Ir2VSn in I4/mmm, (112) surface by r2SCAN -> WF 4.5 eV
beta-yttrium trialuminide, (0001) facet by PBEsol -> WF 4.0 eV